DFT results

At the r²SCAN level, GaCrIrO6 (space group P42nm) shows a magnetic moment per atom of 0.0 μB per atom.